1. gas-phase insertion MoHCp(CO)3 + SiH2 → Mo(SiH3)Cp(CO)3: PBE0-D3(BJ)//ωB97X-D3(BJ) (remark: the same calculation in ωB97M-V missed its lab check on activation energies; a lower saddle may exist; one step's saddle wasn't found in DFT) enthalpy change at 298 K from the separated reactants to the singlet activated complex of step 2 of 2 -92.1 kJ mol⁻¹
2. gas-phase conversion of Ta(OH)₃Br₂ to Ta(OH)₄Br via protonolysis by H₂O with release of HBr: r2SCAN-D4//ωB97X-D3(BJ) (remark: the same calculation in ωB97M-V missed its lab check on activation energies) enthalpy change at 298 K from the separated reactants to the singlet activated complex of step 1 of 2 -18.5 kJ mol⁻¹